Calculated properties

When the aqueous conversion of [Y(C2H6O7P2)(H2O)7]⁺ (capped square antiprismatic, singlet, ligand bound by 2 phosphoryl O, protonated at alcohol O and phosphoryl O ×2) to [Y(C2H6O7P2)(H2O)5]⁺ (capped trigonal prismatic, singlet, ligand bound by 2 phosphoryl O, protonated at alcohol O and phosphoryl O ×2) (balanced by liquid water; ligand, in any protonation state: 1-hydroxyethane-1,1-diphosphonate) is calculated with r2SCAN-D4/SMD//B3LYP-D4 with no outer waters (remark: not checked against measurements), the standard Gibbs free energy change at 25 °C is -6.9 kJ/mol.
When the aqueous conversion of [Mn(H3SiO4)2(H2O)4] (octahedral, sextet, ligand bound by 2 O, protonated at O ×6) to [Mn(H3SiO4)2(H2O)3] (trigonal bipyramidal, sextet, ligand bound by 2 O, protonated at O ×6) (balanced by liquid water; ligand, in any protonation state: silicate) is calculated with PBE0-D3(BJ)/SMD//B3LYP-D4 with no outer waters (remark: not checked against measurements), the standard Gibbs free energy change at 25 °C is -1.8 kJ/mol.
When the aqueous conversion of [Co(NO3)(OH)(H2O)4]⁺ (octahedral, singlet, ligand bound by 1 O) to [Co(NO3)(OH)(H2O)3]⁺ (octahedral, quintet, ligand bound by 2 O) (balanced by liquid water; ligand, in any protonation state: nitrate) is calculated with ωB97M-V/SMD//B3LYP-D4 with no outer waters (remark: not checked against measurements; a closed shell was kept, though an open one is lower), the standard Gibbs free energy change at 25 °C is 1.5 kJ/mol.
When the aqueous conversion of [Bi(C2H4NO2)2(H2O)3]⁺ (roughly pentagonal bipyramidal, singlet, ligand bound by 2 amine N and 2 carboxyl O) to [Bi(C2H4NO2)2(H2O)2]⁺ (octahedral, singlet, ligand bound by 2 amine N and 2 carboxyl O) (balanced by liquid water; ligand, in any protonation state: glycinate) is calculated with LC-ωPBE-D3(BJ)/SMD//B3LYP-D4 with no outer waters (remark: not checked against measurements), the standard Gibbs free energy change at 25 °C is -7.6 kJ/mol.
We ran r2SCAN-D4/SMD//B3LYP-D4 with no outer waters on the aqueous conversion of [Pb(C2H3O2)2(H2O)] (roughly square pyramidal, singlet, ligand bound by 4 carboxyl O) to [Pb(C2H3O2)2] (pyramidal, with the ion at the apex, singlet, ligand bound by 4 carboxyl O) (balanced by liquid water; ligand, in any protonation state: acetate) (remark: not checked against measurements) and found that its standard Gibbs free energy change at 25 °C is 3.7 kJ/mol.
We ran ωB97M-V/SMD//B3LYP-D4 with no outer waters on the aqueous conversion of [Co(C6H6O7)(H2O)3]⁺ (octahedral, singlet, ligand bound by 1 alcohol OH and 2 carboxyl O, protonated at carboxyl O and coordinated alcohol O) to [Co(C6H7O7)(OH)(H2O)2]⁺ (octahedral, quintet, ligand bound by 1 alcohol OH and 2 carboxyl O, protonated at carboxyl O ×2 and coordinated alcohol O) (balanced by liquid water; ligand, in any protonation state: citrate) (remark: not checked against measurements; a species may have a lower form) and found that its standard Gibbs free energy change at 25 °C is 61.6 kJ/mol.
When the aqueous conversion of [Ce(C2H4NO2)2(OH)(H2O)3] (dodecahedral, doublet, ligand bound by 2 amine N and 2 carboxyl O) to [Ce(C2H4NO2)2(OH)(H2O)3] (pentagonal bipyramidal, doublet, ligand bound by 1 amine N and 2 carboxyl O) (ligand, in any protonation state: glycinate) is calculated with ωB97M-V/SMD//B3LYP-D4 with 12 explicit outer waters and a learned potential's vibrations (remark: not checked against measurements; unsure by about 10 kJ/mol), the standard Gibbs free energy change at 25 °C is 13.0 kJ/mol.
When the aqueous conversion of [Fe(CH2N5)2(H2O)4] (octahedral, quintet, ligand bound by 2 ring N) to [Fe(CH2N5)(CH3N5)(OH)(H2O)2] (trigonal bipyramidal, quintet, ligand bound by 2 ring N, protonated at ring N) (balanced by liquid water; ligand, in any protonation state: 5-aminotetrazolate) is calculated with PBE0-D3(BJ)/SMD//B3LYP-D4 with no outer waters (remark: not checked against measurements), the standard Gibbs free energy change at 25 °C is 8.5 kJ/mol.
When the aqueous conversion of [Bi(C2HO4)(H2O)6]²⁺ (dodecahedral, singlet, ligand bound by 2 carboxyl O, protonated at carboxyl O) to [Bi(C2HO4)(H2O)5]²⁺ (pentagonal bipyramidal, singlet, ligand bound by 2 carboxyl O, protonated at carboxyl O) (balanced by liquid water; ligand, in any protonation state: oxalate) is calculated with LC-ωPBE-D3(BJ)/SMD//B3LYP-D4 with no outer waters (remark: not checked against measurements), the standard Gibbs free energy change at 25 °C is 2.8 kJ/mol.
We ran ωB97M-V/SMD//B3LYP-D4 with no outer waters on the aqueous conversion of [La(C2O4)(OH)(H2O)5] (distorted dodecahedral, singlet, ligand bound by 2 carboxyl O) to [La(C2O4)(OH)(H2O)3] (trigonal prismatic, singlet, ligand bound by 2 carboxyl O) (balanced by liquid water; ligand, in any protonation state: oxalate) (remark: not checked against measurements) and found that its standard Gibbs free energy change at 25 °C is -8.8 kJ/mol.
When the aqueous conversion of [Pd(C2H7NO)2]²⁺ (square planar, singlet, ligand bound by 2 alcohol OH and 2 amine N, protonated at coordinated alcohol O ×2) to [Pd(C2H7NO)2(H2O)2]²⁺ (square planar, singlet, ligand bound by 2 amine N, protonated at alcohol O ×2) (balanced by liquid water; ligand, in any protonation state: ethanolamine) is calculated with PBE0-D3(BJ)/SMD//B3LYP-D4 with no outer waters (remark: not checked against measurements), the standard Gibbs free energy change at 25 °C is 15.0 kJ/mol.
We ran LC-ωPBE-D3(BJ)/SMD//B3LYP-D4 with no outer waters on the aqueous conversion of [Co(C3H4N2)2(OH)(H2O)3]⁺ (octahedral, quartet, ligand bound by 2 ring N, protonated at ring N ×2) to [Co(C3H3N2)(C3H4N2)(H2O)4]⁺ (octahedral, quartet, ligand bound by 2 ring N, protonated at ring N) (balanced by liquid water; ligand, in any protonation state: pyrazole) (remark: not checked against measurements) and found that its standard Gibbs free energy change at 25 °C is 0.8 kJ/mol.
We ran LC-ωPBE-D3(BJ)/SMD//B3LYP-D4 with no outer waters on the aqueous conversion of [WO2(C6H4NO2)(OH)2]⁻ (distorted octahedral, singlet, ligand bound by 1 carboxyl O and 1 ring N) to [WO3(C6H4NO2)(H2O)]⁻ (octahedral, singlet, ligand bound by 1 carboxyl O and 1 ring N) (balanced by liquid water; ligand, in any protonation state: picolinate) (remark: not checked against measurements) and found that its standard Gibbs free energy change at 25 °C is 16.3 kJ/mol.
When the aqueous conversion of [Fe(C6H12NO4)(H2O)2]²⁺ (distorted octahedral, sextet, ligand bound by 2 alcohol OH, 1 amine N and 1 carboxyl O, protonated at coordinated alcohol O ×2) to [Fe(C6H13NO4)(OH)(H2O)3]²⁺ (octahedral, sextet, ligand bound by 1 alcohol OH and 1 carboxyl O, protonated at alcohol O, amine N and coordinated alcohol O) (balanced by liquid water; ligand, in any protonation state: bicinate) is calculated with PBE0-D3(BJ)/SMD//B3LYP-D4 with no outer waters (remark: not checked against measurements), the standard Gibbs free energy change at 25 °C is 19.1 kJ/mol.
When the aqueous conversion of [Ti(C6H6O7)(OH)(H2O)2]⁺ (distorted octahedral, singlet, ligand bound by 1 alcohol O and 2 carboxyl O, protonated at carboxyl O ×2) to [TiO(C6H7O7)(H2O)2]⁺ (octahedral, singlet, ligand bound by 1 alcohol OH and 2 carboxyl O, protonated at carboxyl O ×2 and coordinated alcohol O) (balanced by liquid water; ligand, in any protonation state: citrate) is calculated with PBE0-D3(BJ)/SMD//B3LYP-D4 with no outer waters (remark: not checked against measurements), the standard Gibbs free energy change at 25 °C is 16.9 kJ/mol.
When the aqueous conversion of [Cd(C2H7NO)2(H2O)2]²⁺ (distorted octahedral, singlet, ligand bound by 2 alcohol OH and 2 amine N, protonated at coordinated alcohol O ×2) to [Cd(C2H7NO)2(H2O)3]²⁺ (octahedral, singlet, ligand bound by 1 alcohol OH and 2 amine N, protonated at alcohol O and coordinated alcohol O) (balanced by liquid water; ligand, in any protonation state: ethanolamine) is calculated with ωB97M-V/SMD//B3LYP-D4 with no outer waters (remark: not checked against measurements), the standard Gibbs free energy change at 25 °C is 14.6 kJ/mol.
We ran PBE0-D3(BJ)/SMD//B3LYP-D4 with no outer waters on the aqueous conversion of [WO3(C2H4NO2)2]²⁻ (distorted octahedral, singlet, ligand bound by 2 amine N and 1 carboxyl O) to [WO2(C2H4NO2)2(OH)2]²⁻ (octahedral, singlet, ligand bound by 2 amine N) (balanced by liquid water; ligand, in any protonation state: glycinate) (remark: not checked against measurements) and found that its standard Gibbs free energy change at 25 °C is 30.3 kJ/mol.
We ran PBE0-D3(BJ)/SMD//B3LYP-D4 with no outer waters on the aqueous conversion of [WO2(H2PO4)2(OH)(H2O)]⁻ (distorted octahedral, singlet, ligand bound by 2 phosphoryl O, protonated at phosphoryl O ×4) to [WO(HPO4)(H2PO4)(OH)2]⁻ (octahedral, singlet, ligand bound by 3 phosphoryl O, protonated at phosphoryl O ×3) (balanced by liquid water; ligand, in any protonation state: phosphate) (remark: not checked against measurements) and found that its standard Gibbs free energy change at 25 °C is 29.1 kJ/mol.